formula; symmetry; system; functional; remark; electron work function [eV]
AlRu3Ta2(1 1 0) surface; P4/mmm, no. 123; t_film = 8.8 Å; PBEsol; -; 4.69
AgO8Pd4(1 1 0) surface; C2/m, no. 12; t_film = 15.6 Å; AM05; -; 6.34
Fe5PdPt4(1 0 1) surface; P4/mmm, no. 123; t_film = 10.6 Å; HSE03; -; 4.52
Fe5Ni3PdPt(0 1 0) surface; Amm2, no. 38; t_film = 7.2 Å; HSE06; -; 4.31
V5Ir; Cmmm; (100) surface, 8.5 Å film; r2SCAN; -; 4.88
Ir2S3(0 1 0) surface; Pbcn, no. 60; t_film = 6.0 Å; N12-SX; doubtful: the run may have ended in a false, metastable or unconverged electronic or spin state; 5.37
BaCuSi(0 0 1) surface; P213, no. 198; t_film = 6.5 Å; r2SCAN; -; 2.76
LaPdSb2(1 0 0) surface; P4/nmm, no. 129; t_film = 8.9 Å; HSE06; -; 3.79